{"formula": "Li3LaSb2", "sg": "No. 164", "xc": "r²SCAN", "volumetric lattice heat capacity CV/V at 298 K from r2SCAN harmonic phonons [MJ/(m³·K)]": 1.63}